First-principles data

According to r²SCAN+rVV10, ScNbOSe3 (P42/mmc) has a density of 5.02 g/cm³, an energy above competing phases of 255 meV/atom, a cohesive energy of 5.29 eV/atom and a states at Fermi level of 0.12 per eV per atom.
At the the RPA on a reaction (on r²SCAN's orbitals) level, CaMg<sub>3</sub>Te<sub>4</sub> (#123) (reaction: release_Te) shows an energy to give off solid Te by the RPA of 2.03 eV per Te atom.
At the r²SCAN level, MgTi<sub>4</sub>Fe<sub>2</sub> (#139) shows a net moment of 0.00 μB per atom.
At the r²SCAN level, Ti3SiC2 (P63/mmc) shows a calculated band gap of 0.00 eV. Experimentally, it has a band gap of 0 eV (a metal, no gap).
According to r²SCAN, ScMg<sub>2</sub>Si<sub>2</sub> (#136) has a density of 2.64 g/cm³, an energy above competing phases of 130 meV/atom, a cohesive energy of 3.70 eV/atom and a states at Fermi level of 0.44 per eV per atom.
At the r²SCAN+U+rVV10 level, AuVCl<sub>6</sub> (#2) (remark: the magnetic order is undecided) shows a net moment of 0.25 μB per atom.
At the r²SCAN+U level, NaCoTaO<sub>4</sub> (#14) shows a volume of 11.2 Å³ per atom.
According to r²SCAN+rVV10, CoGe<sub>2</sub>Se<sub>6</sub> (#12) has a net moment of 0.00 μB per atom.
At the HSE06 level, barium actinium germanide (BaAcGe3) (Fddd, orthorhombic) shows a calculated least direct gap of 0.34 eV, a density of 6.22 g/cm³ and an energy above competing phases of -27 meV/atom.
According to r²SCAN+rVV10, AgC<sub>2</sub>Sb (#11) has a volume of 22.9 Å³ per atom.
According to PBEsol, RbRh<sub>2</sub>F<sub>6</sub> (#227) has a density of 4.72 g/cm³ and a states at Fermi level of 0.32 per eV per atom.
According to r²SCAN+U, perovskite GdTiO<sub>3</sub> has a bulk modulus of 188 GPa.
At the HSEsol level, BaS<sub>2</sub> (barium disulfide) (#64) shows a net moment of 0.00 μB per atom.
At the r²SCAN level, Be<sub>2</sub>AlGe<sub>2</sub>N<sub>5</sub> (#4) shows a calculated least direct gap of 4.19 eV.
At the r²SCAN level, BaAg<sub>3</sub>GaSe<sub>4</sub> (#12) shows a volume of 24.7 Å³ per atom.
At the r²SCAN+D4 level, Ge<sub>2</sub>Sb<sub>2</sub>Te<sub>5</sub> (GST225) (#156) shows a volume of 30.6 Å³ per atom.
According to r²SCAN+rVV10, Al2Te3 (C2/m) has a density of 4.40 g/cm³ and a cohesive energy of 3.49 eV/atom. Experimentally, Al2Te3 (phase not stated) has a density of 4.5 g/cm³ (300 K) and a cohesive energy of 3.36 eV per atom (heats of formation).
According to r²SCAN, WRuIr<sub>2</sub>Pt (#129) has a net moment of 0.00 μB per atom.
According to r²SCAN, Ni<sub>5</sub>Ga<sub>6</sub> (#71) has a net moment of 0.00 μB per atom.
According to r²SCAN+rVV10, Ag2ScSbO5 (Imm2) has an energy of formation of -1.71 eV per atom.
At the r²SCAN level, TiSi2N4 (R-3) shows a net moment of 0.00 μB per atom.
At the r²SCAN level, Nb<sub>7</sub>C<sub>2</sub> (#12) shows a density of 8.03 g/cm³, an energy above competing phases of 47 meV/atom, a cohesive energy of 7.04 eV/atom and a states at Fermi level of 0.53 per eV per atom.
According to r²SCAN+DMFT at 600 K with a fixed double counting, paramagnetic, LiNiN (#187) (double counting: fixed, bands: r2scan, kelvin: 600) has a paramagnet's gap by DMFT of 0.0 eV, a mass enhancement by DMFT of 1.31, an electronic heat capacity coefficient γ by DMFT, per formula unit of 3.0 mJ/(mol K²), a paramagnet's largest lasting local moment along one axis by DMFT of 0.11 μB and a largest instantaneous local moment along one axis by DMFT of 1.13 μB.
At the r²SCAN level, Cr<sub>3</sub>Be<sub>3</sub>C (#227) shows a net moment of 0.00 μB per atom.